First-principles data

monoclinic Ga3Fe3Mn2 in Cm by r²SCAN => bulk modulus 119 GPa
hexagonal Ni2P in P-62m by r²SCAN => bulk modulus 209 GPa
La8Bi5Te in I-4 by r²SCAN => bulk modulus 49 GPa
PbFCl-type YSF by r2SCAN+rVV10 => bulk modulus 117 GPa
tetragonal CuBiOTe in P4/nmm by r2SCAN+rVV10 => bulk modulus 81 GPa
Sr2Ti2Sb2OF2 in I4/mmm by r²SCAN => bulk modulus 72 GPa
CrIrO4 in Cmmm by r²SCAN => bulk modulus 257 GPa
calcite-type GaBO3 by r²SCAN => bulk modulus 215 GPa